Calculated properties

Calculations on cubic Kr (krypton) (Fm-3m) (at 4.5 GPa) with HSE06+D3 yield a lattice constant a of 5.084 Å, a theoretical density of 4.236 g/cm^3, a nearest-neighbor distance averaged over all atoms of 3.595 Å and a mean distance between the krypton site and the 12 closest atoms of 3.595 Å. In experiments on Kr (solid, Fm-3m) at ambient pressure, the density is 3.09 g/cm³ (solidified gas).